Simulation summary

When Cu(CH3CH(CH2)NC(CH3)NCH(CH3)CH3) adsorbed on Al-terminated θ-CuAl2(001) is calculated with rev-vdW-DF2, the adsorbate Cu–N bond length is 1.91 Å.